DFT results

[LAK ΔSCF on r²SCAN geometries] low-density a-InGaZnO4 (ρ = 5.53 g/cm³), Ga atom (neighbours O at 1.79, 1.86, 1.91 and 1.92 Å; nearest metal Zn at 2.84 Å), melt-quench model no. 6, without defects (remark: not checked against measurements; a learned potential made the glass): gallium 2p core-level binding energy minus its mean value in the film without defects = 0.27 eV